compound, symmetry, method, free path beyond which half of the heat is carried at 300 K by the Boltzmann equation in r2SCAN [nm], share of the heat-carrying phonons' scattering that is by four-phonon collisions at 300 K by the Boltzmann equation in r2SCAN [%]
graţianite (Bi2MnS4), -, r²SCAN+rVV10, 16.7, 10.0
FeCrTeO6, P42nm, r²SCAN, 89.6, 2.8
Zn2Al4Si5O18, Cccm, r²SCAN, 31.5, 11.5
Sm2SiO4Se, Pbcm, r²SCAN, 14.8, 4.8
Mg5VO6, C2/m, r²SCAN, 62.4, 6.2
AgGe3Te4, Pm, r²SCAN, 2.4, 20.0
Bi6NpO12, R-3, r²SCAN+rVV10, 26.5, 11.0
Sc4Ga2O, I4/mmm, r²SCAN, 21.2, 14.1